- stannite CuZn2InS4 (space group I-42m), elements: metals: r2SCAN+rVV10 energy of the cheapest swap of two unlike atoms 0.26 eV